Calculated properties

1. Ni2Al (Cmc21): PET-MAD-S 1.6 (machine-learned potential) lowest zone-center optical phonon frequency (negative if imaginary) 86.03 cm^-1
2. Ga2AlAsBi2 (P3m1): DFT (r2SCAN) (remark: metallic, and in good metals electrons carry most of the heat; the lattice part leaves out scattering by electrons, so may be too high) lowest zone-center optical phonon frequency (negative if imaginary) 31.83 cm^-1, mean κ_lat (T = 300 K) 9.110 W m⁻¹ K⁻¹, lattice thermal conductivity κ⊥ (normal to c) at 300 K 9.764 W m⁻¹ K⁻¹, c-axis lattice thermal conductivity at 300 K 7.802 W m⁻¹ K⁻¹, average κL at 300 K (isotopically pure) 9.165 W m⁻¹ K⁻¹
3. orthorhombic Be₄Te₃Se (Amm2, no. 38), (010) biaxial strain, ε∥ = +3%, ε⊥ = 0: GFN1-xTB (tight binding) lowest zone-center optical phonon frequency (negative if imaginary) 49.63 cm^-1
4. monoclinic LiScCl₄ (P2/m, no. 10): r²SCAN+D3(BJ) lowest zone-center optical phonon frequency (negative if imaginary) 101.1 cm^-1